Ca1 Fe3 O13 P3 (P21/m, no. 11) by r²SCAN+U => width of the fully spin-polarized energy window below the VBM 0.03 eV, opposite-spin CBM relative to the overall CBM 0.66 eV
CaFeSi2O6 (P-1) by r²SCAN+U => width of the fully spin-polarized energy window below the VBM 1.27 eV, opposite-spin CBM relative to the overall CBM 0.12 eV
FePaOsO6 (C2/c) by r²SCAN+U => width of the fully spin-polarized energy window below the VBM 1.19 eV, opposite-spin CBM relative to the overall CBM 1.62 eV
As1 Ca1 Ni1 O5 (P212121, no. 19) by r²SCAN+U => width of the fully spin-polarized energy window below the VBM 0.10 eV, opposite-spin CBM relative to the overall CBM 1.78 eV